Computed values

Calculations on BiInNiPd3 (space group P3m1) with RPA@r2SCAN yield a formation energy per atom of -0.3 eV atom⁻¹.

With DFT-r2SCAN, we obtain for Ba2HgMoO6 (space group I4/m) a formation energy per atom of -2.3 eV atom⁻¹.

Calculations on SSbY (space group P4/nmm) with DFT-HSE06 (remark: doubtful: it includes the strain energy of another functional's geometry) yield a formation energy per atom of -1.6 eV atom⁻¹.

Calculations on Mg2PdPt9 (space group P4/mmm) with rev-vdW-DF2 yield a formation energy per atom of -0.4 eV atom⁻¹.

With r2SCAN-L, we obtain for AgLuPb (space group P63mc) (remark: doubtful: it includes the strain energy of another functional's geometry) a formation energy per atom of -0.3 eV atom⁻¹.

With DFT-PBEsol, we obtain for Au7Nb (space group Fm-3m) a formation energy per atom of 0.1 eV atom⁻¹.

With PET-OMat-S (machine-learned potential), we obtain for Ga5InPSb5 (space group P3m1) a formation energy per atom of -0.1 eV atom⁻¹.

Calculations on PtSnSe3 (space group P1) (P1 order) with MACE-MPA-0 (machine-learned potential) (remark: doubtful: it includes the strain energy of another functional's geometry) yield a formation energy per atom of -0.2 eV atom⁻¹.

With DFT-r2SCAN, we obtain for Sc2NiGa (space group P4/mmm) a formation energy per atom of -0.6 eV atom⁻¹.

With PET-OMat-S (machine-learned potential), we obtain for C3Pb3Si4 (space group R3m) a formation energy per atom of 0.7 eV atom⁻¹.

Calculations on BiLuOS2 (space group P4/nmm) with rev-vdW-DF2 yield a formation energy per atom of -1.8 eV atom⁻¹.

Calculations on TaPt2Al2Ge (space group I4/mmm) with MS0 (remark: doubtful: it includes the strain energy of another functional's geometry) yield a formation energy per atom of -0.6 eV atom⁻¹.

With MACE-MPA-0 (machine-learned potential), we obtain for CoGa4Mn3 (space group P4/mmm) a formation energy per atom of -0.2 eV atom⁻¹.

Calculations on Mg2Sc2Ti (space group I4/mmm) with DFT-PBEsol yield a formation energy per atom of 0.0 eV atom⁻¹.

Calculations on HfN6Sc5 (space group C2/m) with DFT-HSE06 (remark: doubtful: it includes the strain energy of another functional's geometry) yield a formation energy per atom of -2.1 eV atom⁻¹.

Calculations on C10H6F6N2O2 (space group P-1) with rVV10 yield a formation energy per atom of -0.7 eV atom⁻¹.